Computed values

According to GGA-PBE, PbNdZnTaO6 in F-43m (at 20 GPa) has a cell volume per atom of 11.8 Å3/atom.